Q: What does r2SCAN+rVV10//rev-vdW-DF2 give for the reaction AlH3(N(CH3)3)* → AlH3* + N(CH3)3* on Al/Sc-terminated Al3Sc(111) precovered with 10.3 Sc per nm² (simulation cell of 1.16 nm² in the surface plane) (remark: the same calculation in rev-vdW-DF2 missed its lab check on clean surfaces' barriers; may include the slab's own magnetism; the clean surface's value is doubtful; further bonds break past the saddle)?
A: The transition-state energy relative to that on the clean surface, both referenced to the gas phase is -1.46 eV.

Task: estimate the RPBE//rev-vdW-DF2 result for the reaction Ru(Cp)* → Ru(cyclo[CCHCHCHCH])* + H* on Ru(0001) precovered with 3.9 CN per nm² (simulation cell of 1.02 nm² in the surface plane) (remark: it binds differently on the clean surface).
Answer: transition-state energy relative to that on the clean surface, both referenced to the gas phase -0.01 eV

Q: What does optB88-vdW//rev-vdW-DF2 give for the reaction MoCp(CO)2(NO)* → MoCp(CO)(NO)* + CO* on Mo(110) precovered with 11.4 O per nm² (simulation cell of 1.75 nm² in the surface plane) (remark: the same calculation in rev-vdW-DF2 missed its lab check on clean surfaces' barriers; the layer has a lower arrangement that the search missed; the barrier may be too high, as the path starts above the reactants' lowest state; the layer rearranges into a higher form than its reference, and a lower one may exist; the clean surface's cell may differ in width)?
A: The transition-state energy relative to that on the clean surface, both referenced to the gas phase is 3.63 eV.

Task: estimate the rev-vdW-DF2 result for the reaction AlH3(N(CH3)3)* → AlH3* + N(CH3)3* on Al/Ni-terminated NiAl(110) precovered with 8.5 CO per nm² (simulation cell of 0.94 nm² in the surface plane) (remark: this method missed its lab check on clean surfaces' barriers; only an estimate, as no saddle converged; the clean surface's value is doubtful).
Answer: transition-state energy relative to that on the clean surface, both referenced to the gas phase 1.57 eV

Task: estimate the rev-vdW-DF2 result for RhCl(PF3)2* + Si* → Rh(PF3)2* + SiCl* on Rh(111) (10.2 Si/nm² precoverage) (simulation cell of 1.57 nm² in the surface plane) (remark: this method missed its lab check on clean surfaces' barriers; the clean surface's value is doubtful; the barrier may be too low, as DFT didn't follow the whole path; the clean surface's cell may differ in width).
Answer: transition-state energy relative to that on the clean surface, both referenced to the gas phase 0.45 eV

Task: estimate the rev-vdW-DF2 result for Si2H6* → SiH3SiH2* + H* on Si-terminated C54-TiSi2(111) (8.8 preadsorbed Si/nm²) (simulation cell of 1.36 nm² in the surface plane) (remark: this method missed its lab check on clean surfaces' barriers; it binds differently on the clean surface).
Answer: transition-state energy relative to that on the clean surface, both referenced to the gas phase 0.98 eV

Task: estimate the RPBE//rev-vdW-DF2 result for the reaction HCHO* → CH2* + O* on Ir(111) precovered with 13.6 F per nm² (1.03 nm² cell) (remark: the barrier may be too high, as the path starts above the reactants' lowest state; the clean surface's value is doubtful).
Answer: transition-state energy relative to that on the clean surface, both referenced to the gas phase 0.27 eV

Task: estimate the r2SCAN+rVV10//rev-vdW-DF2 result for the reaction AlH3(N(CH3)3)* → AlH2(N(CH3)3)* + H* on Al-terminated θ-CuAl2(001) precovered with 2.2 acac per nm² (1.83 nm² cell, acac: acetylacetonate) (remark: the same calculation in rev-vdW-DF2 missed its lab check on clean surfaces' barriers; the layer has a lower arrangement that the search missed; the barrier may be too high, as the path starts above the reactants' lowest state; the layer rearranges into a higher form than its reference, and a lower one may exist; the clean surface's cell may differ in width).
Answer: transition-state energy relative to that on the clean surface, both referenced to the gas phase 0.97 eV